Computed values

## ZrFeRhGa (space group F-43m), (110) surface, 6.5 Å film
DFT-PBEsol results
remark: doubtful
magnetic moment: 0.22 μB per atom

## Cr2Co2Ni3Pt (space group Fmmm)
hybrid DFT (HSE06) results
remark: doubtful: the cell isn't fully relaxed
magnetic moment: 1.91 μB per atom

## CaMn2NP (space group Cmcm), (100) surface, 3.6 Å film
hybrid DFT (HSE06) results
magnetic moment: 2.00 μB per atom

## YFeF6 (space group C2/m), (100) surface, 13.1 Å film
SCAN+rVV10 results
magnetic moment: 0.62 μB per atom

## RhNiCuGa, (110)-oriented film, about 8 Å thick, with Mn for the outermost Cu
DFT (r2SCAN) results
magnetic moment: 0.57 μB per atom

## OsHCl6 (space group C2/m)
HSE06+D3 results
magnetic moment: 0.38 μB per atom

## triclinic CuWO4
DFT (LDA) results
remark: not the ground state
magnetic moment: 0.00 μB per atom

## CoPt2Ni (space group P4/mmm)
DFT-PBEsol results
magnetic moment: 0.80 μB per atom

## CeTiGe (space group I4/mmm)
DFT (r2SCAN) results
magnetic moment: 0.88 μB per atom

## CaMnSb2 (space group P4/nmm), (101) surface, 4.0 Å film
DFT (r2SCAN) results
remark: not the ground state
magnetic moment: 1.00 μB per atom

## TiMnRuAl (space group F-43m), (110) surface, 6.3 Å film
WC results
magnetic moment: 0.60 μB per atom

## CrAl4 (space group I4/m)
DFT-PBEsol results
magnetic moment: 0.09 μB per atom

## D019 Co3Pt (space group P63/mmc), (0001) surface, 8.2 Å film
TASK results
magnetic moment: 1.64 μB per atom

## Ti6MnP2 (space group P-62m), (10-10) surface, 5.9 Å film
DFT-PBEsol results
magnetic moment: 0.36 μB per atom

## W2Co3Ni3 (space group R32), (10-10) surface, 5.8 Å film
r²SCAN+rVV10 results
magnetic moment: 0.64 μB per atom

## Mn3Si4 (space group I4/mmm)
HSEsol results
magnetic moment: 0.12 μB per atom

## FeAu4, (101)-oriented film, about 8 Å thick ({551} on the underlying cubic axes), with Cu for the outermost Au
DFT (LDA) results
magnetic moment: 0.61 μB per atom

## SrRhF6 (space group R-3m), (11-20) surface, 10.8 Å film
HISS results
magnetic moment: 0.12 μB per atom

## MnFe2Co (space group P-6m2), (11-20) surface, 4.9 Å film
vdW-DF-C09 results
magnetic moment: 2.26 μB per atom

## CrFe2Al (space group P4/mmm), (110) surface, 7.8 Å film
DFT-PBEsol results
remark: doubtful
magnetic moment: 0.04 μB per atom

## Hf2Co6B (space group Fm-3m), (111) surface, 8.6 Å film
DFT (r2SCAN) results
magnetic moment: 0.53 μB per atom

## Mn3Si (space group Pmmn), (100) surface, 4.1 Å film
HISS results
magnetic moment: 2.93 μB per atom

## SrCoRuGe2 (space group I-4m2), (100) surface, 4.1 Å film
DFT (r2SCAN) results
magnetic moment: 0.41 μB per atom

## Tb2O2Te (space group I4/mmm), (101) surface, 3.7 Å film
HSE03 results
magnetic moment: 2.40 μB per atom